Calculated properties

Within r2SCAN, a substitutional Cd impurity at the Al site (next to 4 Ag and 8 Al) in tetragonal Ag3Al4 [I4/mmm, No. 139] (sublattice concentration 1/20) is found to have an energy of substitution of 0.40 eV.